Computed values

[r²SCAN+rVV10] Bi2SeCl2 (C2/m): band centre from the valence band top (filled shells, Cl 3p) = -3.43 eV
[r²SCAN+rVV10] KNa2Tl3Br6 (C2/m): band centre from the valence band top (filled shells, Br 4p) = -1.66 eV
[r²SCAN] AgCu2TaS4 (P-42m): band centre from the valence band top (filled shells, S 3p) = -3.48 eV
[r²SCAN+rVV10] CsYZnSe3 (Cmcm): band centre from the valence band top (filled shells, Se 4p) = -1.75 eV
[r²SCAN+rVV10] BaAs2S4 (Cc): band centre from the valence band top (filled shells, S 3p) = -2.17 eV
[r²SCAN+rVV10] Cs2Li2HfTe4 (C222): band centre from the valence band top (filled shells, Te 5p) = -1.58 eV
[r²SCAN+rVV10] Mg2Sn2As3P (C2): band centre from the valence band top (filled shells, As 4p) = -2.03 eV, electrons per atom (filled shells, P 3p) = 4.2, band centre from the valence band top (filled shells, P 3p) = -2.26 eV
[r²SCAN+rVV10] CsCuUSe3 (Cmcm): band centre from the valence band top (filled shells, U 5f) = -0.67 eV, electrons per atom (filled shells, Se 4p) = 4.6, band centre from the valence band top (filled shells, Se 4p) = -2.85 eV